crystal & symmetry & system & theory & remark & result \\
\hline
Cd$_{3}$Zn$_{4}$Se$_{7}$ & No. 160 & -1% biaxial strain in the (0001) plane & HSE06 & - & minimum optical phonon frequency ω$_{min}$ at the Γ point (imaginary modes negative) 22.30 1/cm \\
CaSiTeO$_{6}$ & No. 188 & +1.5% uniaxial strain along [0001] & HSE06 & - & computed minimum vertical band gap 5.636 eV \\
B4P2NSb & P-4m2 & - & GFN1-xTB (tight binding) & without LO-TO splitting & highest phonon wavenumber at q = 0 (without LO–TO splitting) 852 1/cm \\
RbBiCl$_{3}$F & No. 8 & - & HSE06 & - & computed E$_{gap}$ 4.50 eV \\